DFT (r2SCAN) predicts that an In atom (bonded to 6 O at 2.10 to 2.44 Å) in amorphous In-Ga-Zn oxide (In:Ga:Zn = 3:1:1) (defect-free, quenched sample 1) (remark: such values missed their lab check, which had only other elements; a learned potential made the glass) has a ¹¹⁵In quadrupole coupling C_Q (eQV_zz/h) of 120 MHz and an asymmetry parameter of the nuclear quadrupole interaction of 0.53.